Simulation summary

When a neutral V_O center in a sheet of CuAsO2 (periodic cell with 32 atoms) is calculated with DFT-r2SCAN, the height between the outermost atoms is 1.644 Å, the mean outward shift of the defect site's first shell of neighbours is -0.289 Å and the largest shift of a host atom is 0.522 Å.

We ran DFT (LDA) on the (010) surface of MgCdS2 (space group Cm) (8.1 Å film) and found that its ionization energy is 6.2 eV.

We ran DFT-PBEsol on a (100) slab of silver indium gallium telluride (Ag2InGaTe4) (space group I-42m) (12.5 Å thick film) and found that its electron affinity is 4.1 eV.

When the Co-Ru-Ni-Cu compound Co2Ru4Ni6Cu3 (space group C2/m) is calculated with DFT-PBEsol, the mean distance from Co to its 12 nearest neighbours is 2.530 Å and the mean distance from Ru to its 12 nearest neighbours is 2.539 Å.

We ran DFT-PBEsol on a neutral V_Al center in GaAlBN3 (space group P21) (periodic cell with 36 atoms) (remark: doubtful: the cell isn't fully relaxed) and found that its net spin moment of the cell is 3 μB and its largest spin moment on one atom is 0.434 μB.

When a neutral I vacancy in ZrVI6 (space group P-31m) (24-atom cell) is calculated with DFT-r2SCAN (remark: not the ground state), the net spin moment of the cell is 8 μB and the largest spin moment on one atom is 2.637 μB.

When a Ta_Zr center (14-fold site) in Zr-Co-Ga compound Zr6CoGa2 (space group P-62m) (dopant: Ta, 16.7%) is calculated with rev-vdW-DF2, the density of states within about 0.4 eV of the Fermi level is 1.042 states/eV per atom.

We ran DFT-r2SCAN on a neutral Cu-on-Ag antisite in Ti3AgCu4 (space group Pmm2) (32-atom cell) and found that its density of states within about 0.4 eV of the Fermi level is 0.762 states/eV per atom.

We ran PBEsol+SOC on a (100) slab of Fe-Co compound Fe5Co3 (space group I4/mmm) (4.0 Å thick film) and found that its calculated band gap is 0.0 eV.

When a neutral Ga vacancy in Mg2Ir2Ga (space group P4/mbm) (40-atom cell, from the pure elements) is calculated with DFT-HSE06 (remark: doubtful: it includes the strain energy of another functional's geometry), the defect formation energy is 4.3 eV.

We ran DFT-PBEsol on Hf3BSe3 (space group P21/m) and found that its density of states within about 0.4 eV of the Fermi level is 0.250 states/eV per atom, its shear modulus (Hill average) is 61.49 GPa, its Young's modulus (Hill average) is 148.4 GPa, its Poisson's ratio (Hill average) is 0.206, its longitudinal speed of sound in a polycrystal is 4.154 km/s and its transverse speed of sound in a polycrystal is 2.527 km/s.

We ran HISS on the (001) surface of Hf2CoNi6 (space group C2/m) (11.9 Å film) (remark: doubtful: it includes the strain energy of another functional's geometry) and found that its surface energy is 2.5 J/m2.

When the (11-20) surface of Ti2FeCoSb2 (space group R3m) (8.2 Å film) is calculated with DFT-PBEsol, the mean distance to the nearest neighbour is 2.383 Å, the distance between the film's outermost nuclei is 6.475 Å and the shortest distance between two atoms is 2.277 Å.

We ran SOGGA on a (11-20)-oriented ordered BaS0.25Se0.75 surface (space group R-3m) (11.5 Å thick film) and found that its electron affinity is 2.2 eV.

When a (10-10) slab of calcium manganese gallium germanide (Ca3MnGa3Ge2) (space group P-62m) (12.0 Å thick film) is calculated with DFT-PBEsol, the density of states within about 0.2 eV of the Fermi level is 0.508 states/eV per atom, the spin polarisation near the Fermi level is -21.51 % and the largest spin moment on one atom is 3.321 μB.

We ran DFT-r2SCAN on Zr6NbMoC8 (space group C2/m) and found that its density of states within about 0.4 eV of the Fermi level is 0.235 states/eV per atom.

We ran DFT-HSE06 on a (110) slab of Fe-Co-Pt-Ni compound Fe3Co3Pt2Ni2 (space group P4mm) (5.9 Å thick film) (remark: doubtful: it includes the strain energy of another functional's geometry) and found that its surface energy is 2.2 J/m2.

When a (001) slab of Ta-Pt compound Ta8Pt (space group Fmmm) (6.8 Å thick film) is calculated with DFT-HSE06, the density of states within about 0.2 eV of the Fermi level is 1.112 states/eV per atom.

When a neutral Ge vacancy in Rh2Ga2Ge (space group P-3m1) (30-atom cell) is calculated with PBEsol+DMFT, the largest lasting moment of a d shell in the paramagnet is 0.057 μB and the largest instantaneous moment of a d shell is 1.173 μB.

When a (001)-oriented CsAuTeSe2 surface (space group C2/c) (14.5 Å thick film) is calculated with r2SCAN+D4, the ionization energy is 4.9 eV.

We ran HSE06+D3(BJ) on a neutral V_Se center (site 4 of 5) in tantalum tin selenide (TaSn4Se10) (space group P-3m1) (periodic cell with 45 atoms) (remark: doubtful: the cells may differ in a second way, such as a distortion that only some of them made, so their differences needn't come from the stated change) and found that its density of states within about 0.4 eV of the Fermi level is 0.056 states/eV per atom.

We ran r2SCAN+D4 on Bi substituting for Cd (site 2 of 3) in Cd2HgS3 (space group P1) (1 in 12) and found that its calculated widest gap near the Fermi level is 1.120 eV and its calculated gap between filled and empty levels is 0.000 eV.

We ran HISS+SOC on a (110) slab of lead tin sulfide (Pb4SnS5) (space group C2/m) (7.8 Å thick film) and found that its electron affinity is 3.7 eV.

When TaSnSe4 (space group C2/m) is calculated with TASK, the density of states within about 0.2 eV of the Fermi level is 0.373 states/eV per atom.